First-principles data

| compound | system | functional | remark | transition level above valence band of amorphous La2O3 (+1/-1) [eV] |
|---|---|---|---|---|
| H interstitial near the amorphous La₂O₃/amorphous SiO₂ interface | z = 4.2 Å into a-SiO₂ (z = 0 at interface 1), nearest bonded atoms 1 O at q = +1 and 1 Si at q = -1 | r²SCAN | one site in one model; not converged with the cell's size; its depth differs with its charge; the same calculation in HSE06 missed its lab check | 2.43 |